Computed values

With r²SCAN, we obtain for YAuO3 (P21/m) a mean polar LO phonon energy of 51 meV.
Calculations on Ba2ScInS5 (Cmc21, no. 36) with r2SCAN+rVV10 and r2SCAN yield a mean polar LO phonon energy of 33 meV.
Calculations on CsH3PO3F (P21/c, no. 14) with r2SCAN+rVV10 and r2SCAN yield a mean polar LO phonon energy of 47 meV.
With r2SCAN+rVV10 and r2SCAN, we obtain for SrYScTe4 (P2/m, no. 10) a mean polar LO phonon energy of 25 meV.
With r2SCAN+rVV10 and r2SCAN, we obtain for Ba3NbAs3O (Pnma, no. 62) a mean polar LO phonon energy of 21 meV.
With r2SCAN+rVV10 and r2SCAN, we obtain for Sc2GeSe4 (Fd-3m) a mean polar LO phonon energy of 33 meV.
With r2SCAN+rVV10 and r2SCAN, we obtain for stibnite Sb2S3 (Pnma, no. 62) a mean polar LO phonon energy of 25 meV.
With r2SCAN+rVV10 and r2SCAN, we obtain for BaSr2Sb2 (P-3m1, no. 164) a mean polar LO phonon energy of 17 meV.
With r2SCAN+rVV10 and r2SCAN, we obtain for LaYIn2Se4 (P2/m, no. 10) a mean polar LO phonon energy of 18 meV.
With r²SCAN, we obtain for NaErS2 (R-3m, no. 166) a mean polar LO phonon energy of 38 meV.
Calculations on Ga3AlSe4 (P63mc) with r2SCAN+rVV10 and r2SCAN yield a mean polar LO phonon energy of 33 meV.
Calculations on Ba2ZnHfS5 (Cmc21, no. 36) with r2SCAN+rVV10 and r2SCAN yield a mean polar LO phonon energy of 28 meV.